Computed values

## bare TiN(100), etch step *NH2 + *NH → *N + NH3(g) (NH3 forming from NH2 and a neighbouring NH; once the site has reacted with 3 HCl), 1.16 nm² cell
rev-vdW-DF2//r²SCAN+rVV10 results
remark: not checked against measurements; a higher saddle may lie on the way; its electronic state is in doubt; the initial surface may have a lower form; the saddle covers only a later part of the step
ΔE‡ relative to the initial state: 0.19 eV
overall energy barrier, desorption included (largest energy rise from any state to any later state): 1.24 eV

## Si(100)-(2×1), with one Cl on each dimer atom, reaction AsH3 → AsH2* + H* (opening one of the surface's Si-Si bonds), 1.18 nm² cell
r²SCAN+rVV10 results
remark: this method missed its lab check on barriers
barrier height measured from the adsorbed state: 2.00 eV
ETS relative to the separated reactants: 1.85 eV

## Cl-covered Si(001)-2×1, reaction PH3(g) + Cl* → PH2* + HCl(g) (exchange with a surface group; the two bonds swap partners) at a surface Ge atom next to Si, 2.36 nm² cell
ωB97M-V//r²SCAN+rVV10 results
remark: not checked against measurements
ΔE‡ (from the adsorbed state): 0.83 eV
ETS relative to separated reactants: 0.67 eV
reverse activation energy from an intermediate: 0.41 eV

## α-cristobalite SiO2(101) with a surface fluorine density of 4.9 nm⁻², etch step (*O)3SiF + HF(g) + HF(g) → (*O)2SiF2 + *OH + HF(g) (HF breaking the Si-O back bond, with a second HF as the proton's relay), 1.63 nm² cell
RPBE//r²SCAN+rVV10 results
remark: r2SCAN+rVV10 missed its lab check on barriers
barrier height ΔE‡ above the adsorbed pre-reaction complex: 1.14 eV
TS energy relative to isolated reactants: 0.96 eV
Ea,rev (from adsorbed products): 0.45 eV